DFT results

Ni2B (Pnma, orthorhombic); LDA (remark: doubtful: it includes the strain energy of another functional's geometry); formation enthalpy -0.3 eV per atom [observed: Ni2B (tetragonal, I4/mcm): formation enthalpy = -63.8 kJ/mol, or -0.22 eV/atom (298 K)]
Ni12VSb3 (P4/mmm, tetragonal); MACE-MPA-0 (machine-learned potential); formation enthalpy -0.2 eV per atom
Al3Zn2Y3 (Cmcm, orthorhombic); r2SCAN; formation enthalpy -0.5 eV per atom
GaIn4Ti5 (P4/mmm, tetragonal); MS-B86bl (remark: doubtful: it includes the strain energy of another functional's geometry); formation enthalpy -0.3 eV per atom